Calculated properties

r2SCAN+rVV10 on r2SCAN geometries predicts that an excess Sr atom in non-crystalline InGaZnO$_{4}$ (in charge state +2, mean value across supercells) (remark: not checked against measurements; a learned potential made the glass) has an E$_{m}$ (10 Å, from lowest-energy site) of 3.26 eV.

PBEsol predicts that zirconium replacing molybdenum at the 71-degree mixed (1/2)⟨111⟩ dislocation in Mo (Im-3m) (dislocation with b = 1/2⟨111⟩ lying along ⟨111⟩ in the (110) slip plane, defect–image distance 8.1 Å along the line) has a nearest-neighbor distance of Zr in the bulk of 2.76 Å and a Lowdin charge of Zr, bulk of -0.11 e.